Simulation summary

According to PBE, YLa (R-3m, no. 166) has a lattice constant a of 3.679 Å, a lattice constant c of 17.66 Å, a density of 5.482 g/cm³, a mean distance to the nearest neighbour of 3.630 Å and a shortest distance between two atoms of 3.630 Å.
At the PBEsol level, the point defect Sn_{Ga} in gallium phosphide (I-4m2, no. 119) (6.25% Sn-doped, under +2.4% (001) epitaxial strain) shows a lattice constant a of 3.936 Å, a lattice constant c of 5.344 Å, a mean distance from the doped site to its 4 nearest neighbours of 2.528 Å and a change in volume per atom of 0.510 %.